First-principles data

formula & space group & method & heat of formation [eV atom⁻¹] \\
\hline
Ca3GaN & Pm-3m & rev-vdW-DF2 & -0.72 \\
ordered Mg0.25Hg0.25Zn0.5Te0.5Se0.5 & C2 & DFT-r2SCAN & -0.70 \\